When tetragonal Cu1 Hf1 Rh1 Zn1 (#119) is calculated with HSE06, the lowest optical phonon at the zone centre (negative if imaginary) is 110.7 cm⁻¹.

When rhombohedral Bi (uniaxial strain ∥ [1-100]: +1.5%) is calculated with r2SCAN, the lowest optical phonon at the zone centre (negative if imaginary) is 82.53 cm⁻¹.

We ran r2SCAN on rhombohedral BaTiO3 (+2.25% axial strain along [11-20] at fixed cross-section) and found that its lowest optical phonon at the zone centre (negative if imaginary) is 150.4 cm⁻¹, its mean electronic relative permittivity is 5.116 and its long-wavelength refractive index (mean over directions) is 2.262. In experiments on unstrained BaTiO3 (P4mm), the electronic permittivity is 5.8 (from n squared). In experiments on unstrained BaTiO3 (perovskite, P4mm), the refractive index is 2.4.

We ran r2SCAN on orthorhombic Pd2 Ti3 W1 (#65) and found that its lowest optical phonon at the zone centre (negative if imaginary) is 96.31 cm⁻¹.

When KHgBiF6 (P-6) is calculated with PBEsol, the lowest optical phonon at the zone centre (negative if imaginary) is 28.81 cm⁻¹, the mean electronic relative permittivity is 3.365, the long-wavelength refractive index (mean over directions) is 1.834 and the birefringence (extraordinary less ordinary index) is 0.082.

When Zr2WMo3N6 (P312) is calculated with PET-OMat-S (machine-learned potential), the lowest optical phonon at the zone centre (negative if imaginary) is 95.03 cm⁻¹.

We ran PBEsol on monoclinic Be1 S4 Te2 Zn5 (#8) and found that its lowest optical phonon at the zone centre (negative if imaginary) is 37.11 cm⁻¹.

When cubic Cr1 O4 Sn1 (#198) (lattice fixed to that of WSnO4) is calculated with PBEsol, the lowest optical phonon at the zone centre (negative if imaginary) is 37.14 cm⁻¹.

We ran MACE-MPA-0 (machine-learned potential) on tetragonal Bi1 O2 Y2 (#139) and found that its lowest optical phonon at the zone centre (negative if imaginary) is 56.10 cm⁻¹.

When hexagonal Cd2 Mn1 S3 (#186) (+3% (11-20) biaxial strain) is calculated with HSE06 (remark: not the ground state), the lowest optical phonon at the zone centre (negative if imaginary) is 27.62 cm⁻¹.

When SrLa2S2F4 (I4/mmm) (+1% biaxial strain in the (001) plane, other dimensions held) is calculated with r2SCAN, the lowest optical phonon at the zone centre (negative if imaginary) is 71.10 cm⁻¹.

When triclinic Br1 Lu1 Mo1 O4 (#2) (uniaxial strain ∥ [001]: -1.6%) is calculated with PBEsol, the lowest optical phonon at the zone centre (negative if imaginary) is 40.92 cm⁻¹.

We ran r²SCAN+D3(BJ)-ATM on Cs2AuCuSe2 (C2/m) and found that its lowest optical phonon at the zone centre (negative if imaginary) is 23.30 cm⁻¹, its mean electronic relative permittivity is 4.342 and its long-wavelength refractive index (mean over directions) is 2.084.

When triclinic B2 Ba1 O3 S3 Zr1 (#1) is calculated with HSE06, the lowest optical phonon at the zone centre (negative if imaginary) is 77.53 cm⁻¹.

When monoclinic Br2 Cl1 H1 Rb4 (#10) (-3% axial strain along [001] at fixed cross-section) is calculated with HSE06, the lowest optical phonon at the zone centre (negative if imaginary) is 34.43 cm⁻¹.

When tetragonal Ca2 Cl2 F1 H1 (#115) is calculated with HSE12, the lowest optical phonon at the zone centre (negative if imaginary) is 138.8 cm⁻¹.

When NiRh3Al8 (Pm-3m) is calculated with PET-OMat-S (machine-learned potential), the lowest optical phonon at the zone centre (negative if imaginary) is 106.3 cm⁻¹.

When stannite Cu2HgSnSe4 is calculated with LDA, the lowest optical phonon at the zone centre (negative if imaginary) is 38.54 cm⁻¹.

When tetragonal Al3 Cu3 Nb1 Ti1 (#99) is calculated with PBEsol, the lowest optical phonon at the zone centre (negative if imaginary) is 111.0 cm⁻¹, the resistivity from phonons at 300 K (in the basal plane) is 53.40 μΩ cm, the resistivity from phonons at 300 K (along c) is 74.04 μΩ cm, the electron-phonon coupling constant λ is 0.591 and the electrons' mean free path at 300 K is 2.842 nm.

When L12 FePd3 (Pm-3m) (at 2.5 GPa) is calculated with PBEsol, the lowest optical phonon at the zone centre (negative if imaginary) is 139.9 cm⁻¹.

We ran r2SCAN on NbPt (P4/mmm) and found that its lowest optical phonon at the zone centre (negative if imaginary) is 138.7 cm⁻¹.

We ran PBEsol on monoclinic Al1 As2 Sb1 (#8) and found that its lowest optical phonon at the zone centre (negative if imaginary) is 74.04 cm⁻¹.

We ran PET-MAD-S 1.6+D3(BJ) (machine-learned potential) on trigonal F6 Li2 Ti1 (#162) and found that its lowest optical phonon at the zone centre (negative if imaginary) is 177.8 cm⁻¹.

When tetragonal P2 Sc1 Si2 Zr1 (#99) is calculated with r2SCAN, the lowest optical phonon at the zone centre (negative if imaginary) is 87.87 cm⁻¹.